crystal  symmetry  case  functional  remark  result
Al1 Ir1  Pm-3m, #221  W atom occupying an Ir lattice site (W_Ir)  PBEsol  not checked against measurements; may not be converged with the cell's size  ΔEf relative to the most stable W site (Ir-rich limit set by E_f = 0 for a native defect) 0.00 eV; ΔEf relative to the most stable W site (Al-rich limit set by E_f = 0 for a native defect) 0.00 eV; defect formation energy relative to the lowest-energy W site, with chemical potentials halfway between their extremes 0.00 eV
gaseous ZrCl3(StBu)  -  name: (tert-butanethiolato)trichlorozirconium  ωB97M-V//ωB97X-D3(BJ)  -  S 3p contribution to the hole orbital after ionisation without geometry relaxation 78 %; Zr 4d contribution to the hole orbital after ionisation without geometry relaxation 8 %; Cl 3p contribution to the hole orbital after ionisation without geometry relaxation 6 %; √⟨r²⟩ of the orbital emptied upon vertical ionization 1.7 Å
amorphous InGaZnO_x (In/Ga/Zn molar ratio 1/1/2)  -  O atom (bonded to 2 Ga and 1 Zn at 1.84 to 1.97 Å) (the higher in coupling of 2 such), defect-free quenched configuration #5  LAK on r2SCAN geometries  such values missed their lab check; a learned potential made the glass  oxygen-17 quadrupolar coupling C_Q 4.00 MHz
Si1 Zr1  Cmcm, #63  Zr self-interstitial (Zr_i), after kicking one silicon atom out of its site  RPBE + defect scattering theory  not checked against measurements; may not be converged with the cell's size; less reliable, as a host atom has left its site  direction-averaged residual resistivity per atomic percent in the dilute limit 73.2 μΩ cm per at.%
an adlayer of TaCp on N-terminated ε-TaN(10-11)  -  1.96 nm² cell  optB88-vdW//rev-vdW-DF2  not checked against measurements  average formation energy per adsorbate at a coverage of 0.5 nm⁻², relative to bulk Ta and gas-phase CH4 and H2 3.87 eV; average formation energy per adsorbate at a coverage of 1.0 nm⁻², relative to bulk Ta and gas-phase CH4 and H2 3.83 eV; average formation energy per adsorbate at a coverage of 1.5 nm⁻², relative to bulk Ta and gas-phase CH4 and H2 3.85 eV; average formation energy per adsorbate at a coverage of 2.0 nm⁻², relative to bulk Ta and gas-phase CH4 and H2 3.82 eV; average formation energy per adsorbate at a coverage of 2.6 nm⁻², relative to bulk Ta and gas-phase CH4 and H2 3.86 eV; average formation energy per adsorbate at a coverage of 3.1 nm⁻², relative to bulk Ta and gas-phase CH4 and H2 3.86 eV
gas-phase reaction Ta(OH)2 → Ta(OH) + OH  -  -  ωB97M(2)//PBE0-D3(BJ)  not checked against measurements; a ground state's spin is unsure; spin-orbit coupling is treated only roughly  BDE at 298 K 568.4 kJ mol⁻¹
otherwise hydrogen-covered silicon (001)-(2×1) surface  -  reaction Si2H6(g) → Si2H5* + H* (dissociative adsorption; Si2H5 goes to the Ge atom and H to the Si atom) at the two atoms of one dimer (bare Si and bare Ge), lateral cell area of 2.36 nm²  r2SCAN+rVV10  this method missed its lab check on barriers  activation barrier relative to the adsorbed state 0.22 eV; transition-state energy relative to the separated reactants -0.28 eV; backward reaction barrier 2.00 eV; energetic span δE, max(Ej − Ei) with state j after state i 0.22 eV
one N atom replacing one O atom in amorphous In-Ga-Zn oxide (In:Ga:Zn atomic ratio 1:1:4)  -  -  DD-PBE0  a learned potential made the glass; not checked against measurements, and a related check on crystals missed; a single hole may be bound too weakly  standard deviation over sites of the effective correlation energy U 0.63 eV
the gas-phase reaction Al(CH3CH(CH2)CH3)2(dmap) → Al(CH3CH(CH2)CH3)2 + dmap  -  dmap: 1-dimethylamino-2-propoxide  rev-vdW-DF2//PBE0-D3(BJ)  not checked against measurements  298 K enthalpy of reaction 504.7 kJ mol⁻¹
Cu(111) surface, no adsorbates or surface termination groups  -  reaction BCl3 → BCl2* + Cl* (dissociative adsorption), lateral cell area of 0.88 nm²  r2SCAN+rVV10  -  TS bond length of the B–Cl bond that is cleaved 2.22 Å; lower bound on the size of the imaginary frequency along the reaction coordinate at the TS 192 1/cm
Mo(NH2)(CO)2(ad) → Mo(NH)(CO)2(ad) + H(ad) on β-Mo2N(001) (Mo/N-terminated)  -  -  RPBE//rev-vdW-DF2  this method puts whole depositions too far uphill; the surface itself rearranges  reaction energy for separately adsorbed reactants and products 0.70 eV
dissociative electron ionisation of isolated GaCl3(CO) (products: GaCl3, CO⁺, 2 e⁻)  -  -  B2GP-PLYP-D3(BJ)//ωB97X-D3(BJ)  not checked against measurements  thermochemical reaction threshold ΔE(0 K) 14.37 eV
bare (0001)-oriented ruthenium surface  -  C atom (bonded to 3 H and C; one of 2 alike) of intact adsorbed SiMe3(NEt2), surface concentration Γ = 0.99 nm⁻²  RPBE ΔSCF on r2SCAN+rVV10 geometries  not checked against measurements; the hole is probably overscreened in this small cell; a charge-transfer final state, so the main line may lie higher  core-level C 1s binding-energy shift (relative to C bonded to 3 H and C in gaseous SiMe3(NEt2), after adding the adsorbate-free surface's work function) 0.04 eV
am-InGaZnO4  -  Zn atom (bonded to 4 O at 1.89 to 2.06 Å) (the higher in coupling of 2 such), defect-free quenched configuration #4  LAK on r2SCAN geometries  such values missed their lab check; a learned potential made the glass  ⁶⁷Zn NQCC (C_Q) -17.9 MHz
interstitial H near the Si0.75Ge0.25/Si(001) interface, with the Si0.75Ge0.25 pseudomorphic  -  8.3 Å into the Si0.75Ge0.25 from interface 1, bonded to 2 Si at charge +1, bonded to 1 Si at charge -1, Fermi level at the VBM of Si0.75Ge0.25, against H2 molecules  HISS  one site in one model; not checked against measurements  defect formation energy in charge state +1 0.94 eV; defect formation energy in charge state 0 1.89 eV; defect formation energy in charge state -1 2.36 eV
gaseous ScCl3(OH2)⁺  -  doublet, cation of: aquatrichloroscandium  ωB97X-D3(BJ)  -  maximum Hirshfeld atomic spin population for Cl 0.50; Hirshfeld spin population on the aqua ligand 0.0
amorphous In-Zn oxide (In:Zn = 2:1)  -  O atom (bonded to 2 In and 1 Zn; 3.68 Å from the defect) at interstitial H (charge +1; as a hydroxyl; nearest metals Zn at 2.4 Å, Zn at 2.5 Å, In at 2.6 Å, In at 2.7 Å and In at 2.9 Å)  r2SCAN  such values missed their lab check; a learned potential made the glass  oxygen-17 quadrupolar coupling C_Q 4.74 MHz; quadrupole asymmetry parameter η 0.85
the gas-phase ion-pair formation e⁻ + SnMe(OH)3 → Sn(OH)3⁻ + CH3⁺ + e⁻  -  -  PBE0-D3(BJ)//ωB97X-D3(BJ)  not checked against measurements  thermochemical reaction threshold ΔE(0 K) 9.95 eV
Ge-I  -  substitutional erbium  HSE06  this method missed its lab check  lowest thermodynamically stable charge state -1 e
a-MoO3 surface (4.1 OH nm⁻²) representing the native oxide of molybdenum  -  reaction O-H* + Hf(OtBu)4 → O-Hf(OtBu)3* + tBuOH (Hf(OtBu)4 = tetrakis(tert-butoxo)hafnium), 1.46 nm² surface unit cell, gas-phase pressure of 10 Pa  transition-state theory on optB88-vdW//r2SCAN+rVV10  r2SCAN+rVV10 missed its lab check on sticking probabilities; a structure isn't fully relaxed; an upper limit; no saddle was found; one patch of a glass that a learned potential made; with estimated vibrations  log10(r_net / s⁻¹) per site at 150 °C, competing reactions neglected 4.1; log10(r_net / s⁻¹) per site at 250 °C, competing reactions neglected 4.0; log10(r_net / s⁻¹) per site at 350 °C, competing reactions neglected 4.0; log10(r_net / s⁻¹) per site at 450 °C, competing reactions neglected 3.9
gas-phase dissociative ionization e⁻ + InH2(iPr) → InH2⁺ + iPr + 2 e⁻  -  -  CCSD(T)//ωB97X-D3(BJ)  not checked against measurements  thermochemical reaction threshold ΔE(0 K) 9.04 eV
gas-phase dissociative ionization e⁻ + ZrH(NHMe)3 → Zr(NHMe)3 + H⁺ + 2 e⁻  -  -  ωB97M-V//ωB97X-D3(BJ)  not checked against measurements  thermochemical reaction threshold ΔE(0 K) 16.68 eV
the gas-phase ion-pair formation e⁻ + BMe2(NH2) → BMe(NH2)⁺ + CH3⁻ + e⁻  -  -  B2GP-PLYP-D3(BJ)//ωB97X-D3(BJ)  not checked against measurements  thermochemical reaction threshold ΔE(0 K) 10.44 eV
Ga-Zn-O in the amorphous phase (Ga:Zn at. ratio 1:1)  -  Zn atom (neighbours O at 1.94, 2.00, 2.02 and 2.03 Å; nearest metal Zn at 2.78 Å; 4.99 Å from the defect) at an O vacancy holding one H (charge 0; as H on metal; the missing O was bonded to 1 Ga and 3 Zn; nearest metals Ga at 1.9 Å, Zn at 2.4 Å, Zn at 2.6 Å, Ga at 2.8 Å and Zn at 2.9 Å)  HSE06 on r2SCAN geometries  a learned potential made the glass; this form is never the stable one in HSE06  s-orbital spin population in the atom's PAW sphere -0.001 electrons; atomic p spin population (PAW sphere) 0.004 electrons; d-orbital spin population in the atom's PAW sphere 0.008 electrons
Al1 Ni1  Pm-3m, #221  substrate-free layer, 3.04 nm thick, parallel to the (110) plane, slab of 15 atomic layers, ordered F adlayer (8.6 atoms/nm²) on the top surface, 300 K, transport along [001], projected onto atomic spheres  r2SCAN  -  fraction of the ballistic conductance carried by surface states (more than 75% of their weight within 5 Å of the surface) 6 %
Pca2₁ Hf0.5Zr0.5O2 with 6.25% Ti on the cation sites  -  (001) epitaxial film, 0% biaxial strain, alloy modeled by one Hf15Zr15Ti2O64 SQS  PBEsol  not checked against measurements  calculated Eg (counting any defect levels) 3.02 eV
(La, Ga) co-substituted perovskite CaTiO3 (2 La on Ca sites and 2 Ga on Ti sites per 8 formula units)  -  stress-free crystal modeled by one SQS with Pm symmetry, pseudocubic lattice constants a ≤ b ≤ c  LDA  not checked against measurements  length of lattice vector a 3.786 Å; unit cell parameter b 3.795 Å; length of lattice vector c 3.803 Å; cell volume per formula unit 54.63 Å^3
clean TiN(100) versus NH2/NH-terminated amorphous Si3N4 (4.3 and 4.3 nm⁻², respectively)  -  initial uptake of SiH3(NSi2H6) with no inhibitor, p_precursor = 10 Pa  transition-state theory on optB88-vdW//r2SCAN+rVV10 (no better than guessing on published processes)  r2SCAN+rVV10 missed its lab check on sticking probabilities; first steps on ideal surfaces, not a film's selectivity; one patch of a glass that a learned potential made; the limits are for a further step that takes 1 s or no time; the slab has a lower form; this approach missed its lab check on selectivity; uptake on Si3N4 may be too low; uptake on TiN(100) may be too high  lower-bound estimate of the decadic logarithm of the uptake-rate ratio of TiN(100) to Si3N4 at 250 °C 6.5; lower-bound estimate of the decadic logarithm of the uptake-rate ratio of TiN(100) to Si3N4 at 350 °C 5.2; log10 of the TiN(100)/Si3N4 uptake rate ratio, upper limit, at 250 °C 7.8; log10 of the TiN(100)/Si3N4 uptake rate ratio, upper limit, at 350 °C 7.4
Si  -  interstitial Fe atom next to an interstitial H atom (Fe_i–H_i), charge 0, spin 3/2, about Cs symmetry, nucleus: Fe with 9 Si at 2.39 to 2.88 Å, part of the defect and with the most spin  HSE06  transition-metal guests' couplings missed their lab check; the orbital term is left out, and may be large  ⁵⁷Fe hyperfine principal value of smallest magnitude -9.47 MHz; ⁵⁷Fe hyperfine principal value of intermediate magnitude -13.2 MHz; largest-magnitude principal value of the ⁵⁷Fe hyperfine tensor -19.3 MHz; core contribution to A_iso(⁵⁷Fe) -29.9 MHz
first activated complex in the rupture of the Si-O bond of the SiO2 model cluster SiF3-OSi(OH)F2 by the combined action of HF and H3O⁺ in aqueous medium  -  3 further explicit waters, etchant at 1 mol/L, its parts already together, associative path; at this point: Si-F forms  ωB97M-V/SMD//B3LYP-D4  -  WBI of the Si–O bond to the leaving group 0.72; IAO-derived charge of the silicon center 2.12 e; intrinsic atomic orbital (IAO) charge of the departing oxygen -1.02 e; Wiberg bond order of the Si–F bond being formed 0.17
solid Zr(C16H34N2O2)2 (C16H34N2O2 has SMILES CN(CCN(C)CC([O-])C(C)(C)C)CC([O-])C(C)(C)C)  -  molecular solid, space group P-1, 2 f.u. per primitive cell, ordered approximation to the disordered crystal  r2SCAN-D4//rev-vdW-DF2  the same calculation in rev-vdW-DF2 missed its lab check on differences between like compounds  ΔE_sub (static, no vibrations) 139.2 kJ mol⁻¹; sublimation enthalpy at 298 K from the static energy with a −2RT correction 134.3 kJ mol⁻¹; D4 dispersion contribution to the static sublimation energy 105.0 kJ mol⁻¹
Al1 Cu1  C2/m, #12  (100) facet, outer planes as cut: Cu/Cu/Al/Al at depths of 0.0/0.2/1.0/1.3 Å, axes: 12.1 × 4.1 × 6.9 Å  RPBE//rev-vdW-DF2  not checked against measurements  work function Φ 4.01 eV